Relaxed structures from a DFT study of the reaction OH* + tBuOH → OtBu* + H2O (surface group's replacement) on hydroxylated hexagonal La2O3(0001), with 10.0 OH per nm²

They can include metastable forms and reference structures, such as a clean host or a free molecule. Learned potentials proposed many of the starting structures, and made any amorphous part.

A slab (C4H20La36O60), relaxed in r2SCAN+rVV10 with the first 45 atoms held:
120
Lattice="11.7859 0 0 -5.893 10.2069 0 0 0 30" pbc="T T F"
O 1.963 1.134 6
O 5.892 1.134 6
O 9.82 1.134 6
O -0.001 4.536 6
O 3.927 4.536 6
O 7.856 4.536 6
O -1.966 7.938 6
O 1.963 7.938 6
O 5.892 7.938 6
La -0.001 2.267 6.603
La 3.928 2.267 6.603
La 7.856 2.267 6.603
La -1.965 5.67 6.603
La 1.963 5.67 6.603
La 5.892 5.67 6.603
La -3.93 9.072 6.603
La -0.001 9.072 6.603
La 3.928 9.072 6.603
O 3.926 0 8.106
O 7.855 0 8.106
O 11.784 0 8.106
O 1.962 3.402 8.106
O 5.891 3.402 8.106
O 9.82 3.402 8.106
O -0.002 6.805 8.106
O 3.926 6.805 8.106
O 7.855 6.805 8.106
La 1.96 1.131 9.585
La 5.888 1.131 9.585
La 9.817 1.131 9.585
La -0.005 4.533 9.585
La 3.924 4.533 9.585
La 7.853 4.533 9.585
La -1.969 7.936 9.585
La 1.96 7.936 9.585
La 5.888 7.936 9.585
O -0.004 2.265 10.241
O 3.924 2.265 10.241
O 7.853 2.265 10.241
O -1.968 5.668 10.241
O 1.96 5.668 10.241
O 5.889 5.668 10.241
O -3.933 9.07 10.241
O -0.004 9.07 10.241
O 3.924 9.07 10.241
O 5.886 1.051 12.01
O 1.899 1.156 12.043
O 9.884 1.176 12.04
O 5.889 7.927 11.951
O 3.983 4.564 12.098
O 7.789 4.569 12.081
O -1.92 7.894 12.118
O 1.922 7.909 12.139
O -0.015 4.562 12.274
La 3.912 2.217 12.678
La 7.859 2.223 12.685
La 2.043 5.639 12.731
La 5.894 5.779 12.73
La -0.009 9.081 12.672
La 3.992 9.107 12.737
La 0.002 2.239 12.793
La -2.073 5.65 12.76
La -3.974 9.073 12.753
O 5.873 2.77 14.215
O 5.957 9.842 14.185
O 2.458 3.219 14.296
O 9.219 3.277 14.343
O -4.064 7.126 14.28
O 4.029 7.233 14.296
O 3.656 0.195 14.435
O 8.134 0.234 14.4
H 5.88 3.637 14.694
O 0.003 8.703 15.039
O 1.686 5.837 15.1
O -1.696 5.904 15.148
O 5.852 5.188 15.249
O -0.073 2.317 15.326
La 1.985 1.338 15.726
La 5.889 7.809 15.722
La 5.883 0.801 15.796
La 9.652 1.401 15.837
La 3.667 4.647 15.816
La 8.066 4.722 15.825
La 2.099 8.011 15.845
La -1.988 8.029 16.022
La -0.02 4.603 16.078
O 4.189 2.368 16.646
O 7.444 2.477 16.73
O -4.155 9.345 16.718
O 4.333 9.435 16.787
O 3.853 6.618 17.236
O 7.944 6.638 17.343
O 0.045 6.86 17.276
O -1.876 3.609 17.375
O 1.836 3.56 17.368
O 1.663 9.859 17.4
H 3.975 2.295 17.58
H 3.816 9.359 17.598
H 7.547 2.237 17.657
H -4.101 9.122 17.65
O -1.241 9.811 17.71
H 0.893 9.58 17.914
H 3.853 6.761 18.185
H 0.053 7.05 18.216
H 1.9 3.587 18.325
H 9.68 3.605 18.306
H 7.9 6.579 18.301
H 2.704 1.016 18.848
H 5.193 1.944 19.027
C -1.356 10.06 19.088
H 6.494 0.787 19.316
H -3.459 9.549 19.365
C 3.092 0.208 19.475
C 5.449 1.012 19.538
H -1.549 7.951 19.552
H 0.106 8.577 19.715
C -0.95 8.806 19.88
H 3.028 0.53 20.518
H 5.357 1.186 20.613
H -1.1 8.939 20.956

A slab (C4H20La36O60), relaxed in r2SCAN+rVV10 with the first 45 atoms held:
120
Lattice="11.7859 0 0 -5.893 10.2069 0 0 0 30" pbc="T T F"
O 1.963 1.134 6
O 5.891 1.134 6
O 9.82 1.134 6
O -0.001 4.536 6
O 3.927 4.536 6
O 7.856 4.536 6
O -1.966 7.938 6
O 1.963 7.938 6
O 5.891 7.938 6
La -0.001 2.267 6.603
La 3.928 2.267 6.603
La 7.856 2.267 6.603
La -1.965 5.67 6.603
La 1.963 5.67 6.603
La 5.892 5.67 6.603
La -3.93 9.072 6.603
La -0.001 9.072 6.603
La 3.928 9.072 6.603
O 3.926 0 8.106
O 7.855 0 8.106
O 11.784 0 8.106
O 1.962 3.402 8.106
O 5.891 3.402 8.106
O 9.82 3.402 8.106
O -0.002 6.805 8.106
O 3.926 6.805 8.106
O 7.855 6.805 8.106
La 1.96 1.131 9.585
La 5.888 1.131 9.585
La 9.817 1.131 9.585
La -0.005 4.533 9.585
La 3.924 4.533 9.585
La 7.853 4.533 9.585
La -1.969 7.936 9.585
La 1.96 7.936 9.585
La 5.888 7.936 9.585
O -0.004 2.265 10.241
O 3.924 2.265 10.241
O 7.853 2.265 10.241
O -1.968 5.668 10.241
O 1.96 5.668 10.241
O 5.889 5.668 10.241
O -3.933 9.07 10.241
O -0.004 9.07 10.241
O 3.924 9.07 10.241
O 5.883 1.048 12.01
O 1.901 1.159 12.043
O 9.886 1.177 12.035
O 5.886 7.929 11.952
O 3.979 4.563 12.097
O 7.788 4.57 12.083
O -1.913 7.891 12.111
O 1.923 7.909 12.14
O -0.014 4.563 12.275
La 3.91 2.218 12.678
La 7.86 2.22 12.684
La 2.04 5.637 12.734
La 5.892 5.78 12.724
La -3.966 9.073 12.75
La -0.008 9.08 12.677
La 3.993 9.113 12.735
La -0.003 2.238 12.798
La -2.071 5.653 12.758
O 5.876 2.757 14.214
O 5.998 9.848 14.184
O 2.452 3.219 14.298
O 9.223 3.273 14.336
O -4.064 7.112 14.268
O 4.016 7.273 14.315
O 3.649 0.171 14.438
O 8.139 0.233 14.39
H 5.861 3.629 14.684
O 1.692 5.836 15.107
O 0.007 8.697 15.052
O 5.819 5.185 15.22
O -1.687 5.915 15.155
O -0.096 2.314 15.332
La 1.958 1.324 15.708
La 5.9 7.814 15.715
La 5.876 0.798 15.802
La 3.656 4.632 15.838
La 8.048 4.728 15.785
La 2.107 8.011 15.839
La 9.617 1.402 15.864
La -0.024 4.595 16.079
La -1.98 8.026 16.051
O 4.171 2.346 16.638
O 7.385 2.532 16.731
O -4.121 9.362 16.776
O 4.444 9.473 16.805
O 3.848 6.643 17.232
O 7.872 6.617 17.301
O 0.059 6.858 17.297
O 1.806 9.974 17.328
O -1.91 3.625 17.365
O 1.807 3.561 17.367
H 4.035 2.186 17.576
H 3.878 9.389 17.581
H 7.56 2.306 17.651
H -4.223 9.131 17.702
O -1.171 9.825 17.729
H 1.174 9.833 18.039
H 3.873 6.756 18.185
H 0.174 7.038 18.233
H 1.961 3.471 18.31
H -2.102 3.658 18.305
H 7.867 6.557 18.259
H 2.646 0.825 18.839
H -3.148 8.468 19.108
C -1.448 9.839 19.102
H -1.577 7.669 19.209
H 4.067 1.763 19.375
C 3.533 0.813 19.479
C -2.148 8.54 19.54
H 6.282 0.663 19.635
H 0.493 9.101 19.757
C -0.155 9.967 19.923
H 3.2 0.748 20.519
H -2.255 8.489 20.626
H -0.363 10.025 20.995
